First-principles data

| crystal | symmetry | case | theory | remark | result |
|---|---|---|---|---|---|
| Ta2CSe | Imm2 | - | r2SCAN | - | electronic density of states near the Fermi level (within about 0.2 eV) 0.158 states/eV per atom; ⟨v_F⟩ 3.793 10⁵ m/s |
| AlSb | Cmcm | (110) surface, 16.7 Å film | PBEsol | - | electronic density of states near the Fermi level (within about 0.2 eV) 0.402 states/eV per atom |
| NiSi | - | (001)-oriented film, ~8 Å thick, outermost Ni replaced by Pd | PBE | - | electronic density of states near the Fermi level (within about 0.2 eV) 0.395 states/eV per atom |
| Zr2Ti3N5(001) slab | C2/m | thickness t = 19.5 Å | PBEsol | - | electronic density of states near the Fermi level (within about 0.2 eV) 0.453 states/eV per atom |
| CsCl-type AlRu | - | - | PBEsol | - | electronic density of states near the Fermi level (within about 0.2 eV) 0.809 states/eV per atom; ⟨v_F⟩ 5.491 10⁵ m/s |
| SiC | P63/mmc | (10-10) surface, 9.9 Å film | PBEsol | - | electronic density of states near the Fermi level (within about 0.2 eV) 0.418 states/eV per atom |
| MnFeNi2(100) slab | I-4m2 | thickness t = 3.6 Å | LDA | - | electronic density of states near the Fermi level (within about 0.2 eV) 1.065 states/eV per atom; maximum site-projected spin moment 4.275 μ_B |
| RhCo | - | (001) film, about 8 Å thick ({10-11} on the underlying hexagonal axes) | LDA | - | electronic density of states near the Fermi level (within about 0.2 eV) 1.650 states/eV per atom; spin polarization near the Fermi level -18.73 %; maximum site-projected spin moment 1.764 μ_B |
| MnPtSb | F-43m | (110) surface, 4.4 Å film | PBEsol | - | electronic density of states near the Fermi level (within about 0.2 eV) 0.718 states/eV per atom; spin polarization near the Fermi level 40.88 %; maximum site-projected spin moment 4.295 μ_B |
| AgInSn(11-20) slab | P3m1 | thickness t = 6.8 Å | PBE | - | electronic density of states near the Fermi level (within about 0.2 eV) 0.454 states/eV per atom |
| Ti2S2Se | P-3m1 | - | LDA | doubtful | electronic density of states near the Fermi level (within about 0.2 eV) 0.680 states/eV per atom |
| rock-salt ZrC(001) slab | Fm-3m | thickness t = 18.8 Å | PBE | - | electronic density of states near the Fermi level (within about 0.2 eV) 0.138 states/eV per atom |
| 1T-PtSe2 | P-3m1 | sheet, 5 layers | PBE+D3(BJ) | doubtful | electronic density of states near the Fermi level (within about 0.2 eV) 0.198 states/eV per atom |
| LiFeO2(001) slab | I4_1/amd | thickness t = 6.1 Å | PBEsol | - | electronic density of states near the Fermi level (within about 0.2 eV) 0.367 states/eV per atom; spin polarization near the Fermi level -31.05 %; maximum site-projected spin moment 3.341 μ_B |
| LiPd2Sn(110) slab | Fm-3m | thickness t = 6.6 Å | LDA | - | electronic density of states near the Fermi level (within about 0.2 eV) 0.449 states/eV per atom |
| Ge | Ia-3 | - | rSCAN | - | electronic density of states near the Fermi level (within about 0.2 eV) 0.153 states/eV per atom |